DFT results

- F on N's site with added H near the interface of Al2O3 on GaN(0001), at a depth of 6.2 Å in GaN, measured from interface 1 between its Ga face (0001) and Al$_2$O$_3$: HSE06 (remark: one site in one model; not checked against measurements) H passivation (binding) energy vs. interstitial H at 5.1 Å depth in GaN, E$_F$ − E$_{VBM}$ = 0 in GaN, positive if bound -0.61 eV, H binding energy, interstitial reference 5.1 Å into the GaN (positive = bound), E$_F$ at the GaN midgap -0.08 eV, ΔE$_b$ (positive if bound) with respect to H_i 5.1 Å deep in the GaN, E$_F$ = E$_{CBM}$(GaN) 1.27 eV